Compound, Theory, Band offset VBM(GaAs) − VBM(La2O2Se) [eV], Band offset CBM(GaAs) − CBM(La2O2Se) [eV]
cubic gallium arsenide (111)B on trigonal lanthanum oxyselenide (0001), r2SCAN+rVV10 with HSE06 band edges, 0.852, -1.10